Computed values

[r2SCAN + transition-state theory with a kT/h prefactor] O vacancy defect near the polar-face SiO2/4H-SiC interface, model no. 3, 0.6 Å into the amorphous SiO2 from interface 2, the C face, (000-1), of 4H-SiC against SiO2, total charge +1, reaction: among the atoms of Si-H-C, a step that breaks C-H and Si-H and forms C-Si and O-H (remark: one path at one site in one model; a more direct path may be much lower; the products have a lower arrangement; not checked against measurements): log10 of the zero-point-corrected reverse rate per second (at 125 °C) = 1.7, log10 of the zero-point-corrected reverse rate per second (at 400 °C) = 6.5
[HSE06 + transition-state theory with a kT/h prefactor] SiO2 on strained Si0.5Ge0.5(001), lattice-matched in-plane to Si, Si dangling bond (backed by two Si and one Ge, a model of the Pb1 centre) near the interface, 1.0 Å into the Si0.5Ge0.5 from interface 1, total charge 0, reaction: Si• + H2O → Si-OH + H (remark: one path at one site in one model; the bonds that change differ from those named; the released atom ends up bonded, not free; an end point may not be fully relaxed; the products have a lower arrangement; the end differs between HSE06 and r2SCAN; not checked against measurements): log10 of the zero-point-corrected reverse rate per second (at 125 °C) = -1.3, log10 of the zero-point-corrected reverse rate per second (at 400 °C) = 4.8
[r2SCAN + transition-state theory with a kT/h prefactor] a regular Si-Si bond near the interface of SiO2 on Si(001) (model 2), 1.9 Å into the Si from interface 1, total charge +1, reaction: Si-H-Si → Si-Si + H on a nearby anion (remark: one path at one site in one model; the products have a lower arrangement; not checked against measurements): log10 of the zero-point-corrected reverse rate per second (at 125 °C) = 8.3, log10 of the zero-point-corrected reverse rate per second (at 400 °C) = 10.4
[r2SCAN+rVV10 + transition-state theory with a kT/h prefactor] O vacancy near the interface of orthorhombic HfO2(100) on amorphous SiO2, 5.0 Å into the amorphous SiO2 from interface 1, total charge 0, reaction: Si-Si + H2O → Si-OH + H-Si (remark: one path at one site in one model; may include a change elsewhere in the stack; the products have a lower arrangement; not checked against measurements): log10 of the zero-point-corrected reverse rate per second (at 125 °C) = -19.0, log10 of the zero-point-corrected reverse rate per second (at 400 °C) = -5.7